Q: What does transition-state theory on optB88-vdW//r2SCAN+rVV10 give for the reaction MoCl5 → MoCl4* + Cl* at a full inhibitor layer of CF3C2H4SH (bound by CF3C2H4SH → C3H4SF3* + ½ H2; 5.6 per nm²), less one molecule per cell, on clean TiN(100) (1.78 nm² cell, gas at 10 Pa) (remark: not checked against measurements; a product has no bond to the surface, and might desorb; its electronic state is in doubt; the product can fall back, so it assumes a further step that takes 1 s; with estimated vibrations)?
A: The log10 of net reaction events per site per second at 250 °C, disregarding competing reactions is -10.6, the log10 of net reaction events per site per second at 400 °C, disregarding competing reactions is -8.8 and the log10 of net reaction events per site per second at 550 °C, disregarding competing reactions is -9.4.

Q: What does transition-state theory on optB88-vdW//r2SCAN+rVV10 give for HfCl4 adsorbed on a full inhibitor layer of dichlorodimethylsilane (bound by SiMe2Cl2 + H* → SiC2H6Cl* + HCl; 3.3 per nm²) on amorphous HfO2 with 6.7×10¹⁴ OH/cm² (1.19 nm² cell, gas at 10 Pa) (remark: not checked against measurements; one patch of a glass that a learned potential made; with estimated vibrations)?
A: The log10(equilibrium coverage) of the molecularly adsorbed species at 250 °C, as a fraction of sites and with reactions neglected is -6.3.

Q: What does transition-state theory on optB88-vdW//r2SCAN+rVV10 give for H2 adsorbed on a full inhibitor layer of N,N-dimethylaniline (bound by PhNMe2 → C8H10N* + ½ H2; 2.0 per nm²) on clean (110) facet of W (1.48 nm² cell, gas at 10 Pa) (remark: r2SCAN+rVV10 missed its lab check on layers' densities and losses)?
A: The log10(equilibrium coverage) of the molecularly adsorbed species at 250 °C, as a fraction of sites and with reactions neglected is -7.6.

Q: What does transition-state theory on ωB97M-V//r2SCAN+rVV10 give for MoO2Cl2 adsorbed on a full inhibitor layer of (dimethylamino)dimethyl(3,3,3-trifluoropropyl)silane (bound by SiMe2(C2H4CF3)(NMe2) + H* → SiC5H10F3* + C2H7N; 2.1 per nm²), less one molecule per cell, on amorphous SiO2 with 4.1 OH per nm² (1.45 nm² cell) (remark: not checked against measurements; one patch of a glass that a learned potential made; the slab has a lower form; with estimated vibrations)?
A: The Arrhenius parameter Ea of molecular desorption at 400 °C is 0.79 eV, the log10 of the first-order rate constant for molecular desorption in s⁻¹ at 250 °C is 11.2 and the log10 of the first-order rate constant for molecular desorption in s⁻¹ at 400 °C is 13.0.